Simulation summary

PBEsol predicts that HfTaW2Si2 (No. 42) has a density of states within about 0.2 eV of the Fermi energy of 0.721 states/eV per atom. PBEsol gives the (001) surface of Ti5VGa6 (Immm) (5.8 Å film) a density of states within about 0.2 eV of the Fermi energy of 1.067 states/eV per atom. MS-B86bl gives a (101)-oriented La2Rh2Pd surface (No. 127) (film 6.9 angstroms in thickness) a density of states within about 0.2 eV of the Fermi energy of 0.335 states/eV per atom. vdW-DF2 predicts that Zr5MoRh4 (No. 123) has a density of states within about 0.2 eV of the Fermi energy of 0.813 states/eV per atom. rMS-RPBEl gives EuGe2-type BaSi2 a density of states within about 0.2 eV of the Fermi energy of 0.280 states/eV per atom and a mean magnitude of the group velocity on the Fermi surface of 5.641 10⁵ m/s. HSE12 gives an atomically thin sheet of ordered InSbSe1.5Te1.5 (No. 12) (1-layer) a density of states within about 0.2 eV of the Fermi energy of 0.272 states/eV per atom. r²SCAN predicts that a (11-20)-oriented InGa2B2Sb5 surface (No. 160) (film 6.1 angstroms in thickness) has a density of states within about 0.2 eV of the Fermi energy of 0.119 states/eV per atom. SCAN+rVV10 gives a (11-20)-oriented Mg3Pd surface (No. 194) (film 9.2 angstroms in thickness) (remark: doubtful) a density of states within about 0.2 eV of the Fermi energy of 0.493 states/eV per atom. r2SCAN+SOC gives the (110) surface of Co2Pt3 (I4/mmm) (3.8 Å film) a density of states within about 0.2 eV of the Fermi energy of 0.920 states/eV per atom, a largest local spin magnetic moment μ_spin of 2.234 μB and a maximum absolute local orbital moment of 0.121 μB. SCAN+rVV10 predicts that Ti3AuAl2 (Cmmm) has a density of states within about 0.2 eV of the Fermi energy of 0.907 states/eV per atom. PBEsol predicts that a (100)-oriented Ca2Au2Al surface (No. 15) (film 14.8 angstroms in thickness) has a density of states within about 0.2 eV of the Fermi energy of 0.517 states/eV per atom. HSE06 predicts that a (101)-oriented Hf5RhSb2 surface (No. 140) (film 4.9 angstroms in thickness) has a density of states within about 0.2 eV of the Fermi energy of 0.636 states/eV per atom. PBEsol gives a (110)-oriented HfTiAuCu surface (No. 99) (film 4.6 angstroms in thickness) (remark: doubtful) a density of states within about 0.2 eV of the Fermi energy of 1.121 states/eV per atom. r²SCAN gives a (001)-oriented BaIn surface (No. 63) (film 11.0 angstroms in thickness) a density of states within about 0.2 eV of the Fermi energy of 0.908 states/eV per atom. r²SCAN gives a (110)-oriented CaIrP surface (No. 109) (film 11.7 angstroms in thickness) a density of states within about 0.2 eV of the Fermi energy of 0.326 states/eV per atom. HISS predicts that a (100)-oriented NbCrTe5 surface (No. 11) (film 8.8 angstroms in thickness) has a density of states within about 0.2 eV of the Fermi energy of 0.279 states/eV per atom, a spin polarisation in the vicinity of the Fermi level of 38.23 % and a largest local spin magnetic moment μ_spin of 3.261 μB.